First-principles data

With r2SCAN, we obtain for a (001) film of Zr4NbC4 (about 9 Å thick (on the ordered crystal's own axes), with B for the outermost C) a work function of 4.32 eV.